LDA predicts that ScB₅N₆ (P3m1, No. 156) (keeping the AlB₅N₆ lattice) (remark: doubtful) has a D(E) averaged from about 0.4 eV below to about 0.4 eV above EF of 0.103 states/eV per atom. PW91 gives Hf₂Ni₃Si₄ (Cmce, No. 64) a D(E) averaged from about 0.4 eV below to about 0.4 eV above EF of 0.401 states/eV per atom. r2SCAN predicts that pyrite-type NiS2 (Pa-3) has a D(E) averaged from about 0.4 eV below to about 0.4 eV above EF of 0.739 states/eV per atom. GFN1-xTB (tight binding) gives ordered TiS₁.₂₅Se₀.₇₅ (P3m1, No. 156) (remark: doubtful: it relaxed to a cell whose proportions differ from the given one's by over 8%) a D(E) averaged from about 0.4 eV below to about 0.4 eV above EF of 0.811 states/eV per atom. PBE predicts that In₂GaAlO₄ (P-31m, No. 162) (-0.5% (0001) biaxial strain) (remark: doubtful) has a D(E) averaged from about 0.4 eV below to about 0.4 eV above EF of 0.040 states/eV per atom. r²SCAN+rVV10 predicts that Ge₃Bi₂Te₆ (R3m, No. 160) (+0.5% (0001) biaxial strain) has a D(E) averaged from about 0.4 eV below to about 0.4 eV above EF of 0.241 states/eV per atom, an E_strain of 0.311 meV atom⁻¹ and a mean biaxial stress (tension positive) of 0.347 GPa. vdW-DF-cx predicts that WPO5 (P4/nmm) (remark: doubtful) has a D(E) averaged from about 0.4 eV below to about 0.4 eV above EF of 0.369 states/eV per atom. PBEsol predicts that ReSnS₂Te₂ (Imm2, No. 44) (+0.5% (100) biaxial strain) has a D(E) averaged from about 0.4 eV below to about 0.4 eV above EF of 0.399 states/eV per atom, an E_strain of 0.183 meV atom⁻¹ and a mean biaxial stress (tension positive) of 0.259 GPa. PBE gives La₄Pd₃O₁₀ (I4/mmm, No. 139) (keeping the La₄Ni₃O₁₀ lattice) a D(E) averaged from about 0.4 eV below to about 0.4 eV above EF of 0.140 states/eV per atom. PBE predicts that Ti₂TaNbCo₈ (R3m, No. 160) has a D(E) averaged from about 0.4 eV below to about 0.4 eV above EF of 1.394 states/eV per atom. PBEsol gives BaSr2Nb3O9 (P4/mmm) (remark: doubtful) a D(E) averaged from about 0.4 eV below to about 0.4 eV above EF of 0.234 states/eV per atom. r²SCAN+rVV10 predicts that Ti₂W₂AlC₃ (P3m1, No. 156) has a D(E) averaged from about 0.4 eV below to about 0.4 eV above EF of 0.278 states/eV per atom.